DFT results

formula & symmetry & system & method & remark & result \\
\hline
MgCdZnSe3 & P3m1 & - & SCAN & - & directional harmonic mean hole mass ⟨1/mh*⟩⁻¹ 0.367 m0 \\
Cd3Be2S4Se & R3m & - & r2SCAN & - & formation energy from the elements -0.81 eV atom⁻¹ \\
Sb2Se2Te & R-3m & - & r2SCAN+rVV10 & without LO-TO splitting & top zone-centre optical mode 195 1/cm \\
Al2BP3 & P3m1 & (0001) plane strained biaxially by -1% & r2SCAN & - & unit-cell parameter a 3.617 Å; unit-cell parameter c 9.162 Å; density 2.523 g/cm3; mean distance to the closest neighbouring atom 2.163 Å; minimum first-shell coordination distance d_min of B 1.972 Å; maximum distance from B to its first-shell neighbors 2.178 Å \\
zincblende SiGe & F-43m & (110) plane strained biaxially by -1.2% & PET-MAD-S 1.6 (machine-learned potential) & - & softest optical mode frequency at q = 0 (negative if unstable) 414.7 1/cm; direction-averaged lattice contribution to the thermal conductivity at 300 K 132.1 W/(m K); average lattice thermal conductivity of the isotopically pure crystal at 300 K 186.5 W/(m K) \\
Cs2NaZnF6 & Fm-3m & pressure: 8 GPa & HSE06 & without LO-TO splitting & top zone-centre optical mode 455 1/cm \\
MoSeTe & P-3m1 & on the lattice of ZrSeTe & LDA & - & total magnetic moment per atom 0.00 μ_B/atom \\
HfIr2Zn & Fm-3m & - & HSE06 & - & mean atomic volume 15.4 Å³/atom \\